According to r2SCAN, a-ITZO (In:Sn:Zn = 58:26:16) (remark: a learned potential made the glass) has a static relative permittivity ε_r of 16.0. At the r2SCAN level, a-SiON (37 at.% Si, 40.9 at.% O and 22 at.% N) (remark: a learned potential made the glass) shows a static relative permittivity ε_r of 5.48. According to r2SCAN, amorphous Al69Si31 oxide (remark: a learned potential made the glass) has a static relative permittivity ε_r of 7.80. At the r2SCAN level, amorphous Si65B35 oxynitride with 21% N (remark: a learned potential made the glass) shows a static relative permittivity ε_r of 4.40. At the r2SCAN level, amorphous aluminum magnesium oxide (Mg/(Al+Mg) = 0.49) (remark: a learned potential made the glass) shows a static relative permittivity ε_r of 9.17. At the r2SCAN level, amorphous Sn38In30Zn25W7 oxide (remark: a learned potential made the glass) shows a static relative permittivity ε_r of 15.2. At the r2SCAN level, a-SiBON (28.4 at.% Si, 6.7 at.% B, 61 at.% O and 3.9 at.% N) (remark: a learned potential made the glass) shows a static relative permittivity ε_r of 3.94. At the r2SCAN level, amorphous Hf59Ti31Si10 oxide (remark: a learned potential made the glass) shows a static relative permittivity ε_r of 19.0. At the r2SCAN level, amorphous tin indium aluminum gallium oxide (In/(Sn+In+Al+Ga) = 0.28, Al/(Sn+In+Al+Ga) = 0.25, Ga/(Sn+In+Al+Ga) = 0.07) (remark: a learned potential made the glass) shows a static relative permittivity ε_r of 14.0. According to r2SCAN, a-Te-Ge-Si (22 at.% Ge and 14 at.% Si, balance Te) (remark: a learned potential made the glass) has a static relative permittivity ε_r of 19.0. At the r2SCAN level, amorphous silicon aluminum phosphorus oxide (Al/(Si+Al+P) = 0.3, P/(Si+Al+P) = 0.09) (remark: a learned potential made the glass) shows a static relative permittivity ε_r of 4.78. According to r2SCAN, a-ITZO (In:Zn:Sn = 46:37:17) (remark: a learned potential made the glass) has a static relative permittivity ε_r of 14.3. At the r2SCAN level, a-Si₀.₅₅₁C₀.₄₄₉:H (11 at.% H, mass density 2.428 g cm⁻³) (remark: a learned potential made the glass) shows a static relative permittivity ε_r of 11.1. According to r2SCAN, amorphous tin aluminum indium oxide (Al/(Sn+Al+In) = 0.32, In/(Sn+Al+In) = 0.24) (remark: a learned potential made the glass) has a static relative permittivity ε_r of 13.7. According to r2SCAN, amorphous Al56Hf44 oxynitride with 40% N (remark: a learned potential made the glass) has a static relative permittivity ε_r of 15.2. At the r2SCAN level, a-SiCaON (35 at.% Si, 3.5 at.% Ca, 37.5 at.% O and 24 at.% N) (remark: a learned potential made the glass) shows a static relative permittivity ε_r of 6.31.